First-principles data

| Compound | Symmetry | Functional | V/N [A^3/atom] |
|---|---|---|---|
| Mg5 O30 Ti13 | Cm, No. 8 | r2SCAN+U | 11.5 |